Simulation summary

## reaction CH3OH* → CH3* + OH* on Ir(111) precovered with 1.9 (EtCp) per nm², simulation cell of 1.61 nm² in the surface plane
optB88-vdW//rev-vdW-DF2 results
remark: the same calculation in rev-vdW-DF2 missed its lab check on clean surfaces' barriers
reaction barrier measured from the adsorbed reactant: 1.92 eV
reverse reaction barrier with respect to separately adsorbed products: 2.04 eV
transition-state level on the energy profile, with the gas-phase reactant as zero: 1.26 eV